Computed values

According to PBEsol, Pb$_2$AlNaO$_6$ in R3, rhombohedral has a volume of 12.3 Å^3/atom. According to HSE06, Mg substituting for Pt in L12 Fe3Pt in Pm-3m (1 in 8) has a total spin magnetic moment of the cell of 76.99 μ_B and a maximum local spin moment of 3.255 μ_B. At the PBEsol level, NiPd$_4$Fe$_3$ in I4/mmm, tetragonal shows an a of 3.775 Å, a cell parameter along the c axis of 14.68 Å, a theoretical density of 10.35 g/cm^3, a mean nearest-neighbor separation of 2.628 Å and an average nearest-neighbor distance around Ni (CN = 12) of 2.641 Å. According to LDA, Ni11AsSi4 in Amm2 (close pair) has a density of states within about 0.4 eV of the Fermi energy of 0.652 states/eV per atom. According to PBEsol, a (11$\bar{2}$0) slab of Zn$_2$HgBeS$_4$ in R3m, rhombohedral (9.4 Å thick) has a calculated electronic band gap of 1.73 eV. At the rev-vdW-DF2 level, a neutral Cs-site vacancy in Cu$_4$CsS$_3$ in P4/mmm, tetragonal (relative to the pure elements, supercell of 32 atoms) (remark: doubtful: it includes the strain energy of another functional's geometry) shows an energy of formation of 2.56 eV. At the HSE06 level, a (001) slab of GaKH$_2$ in Cmcm, orthorhombic (13.5 Å thick) shows a calculated electronic band gap of 0.36 eV. According to r2SCAN, Sb incorporated on the Ge sublattice (site 2 of 13) in Ge$_{13}$SiC$_2$ in P1, triclinic (1/26 substitution) has a substitution energy E$_{sub}$ of 0.42 eV.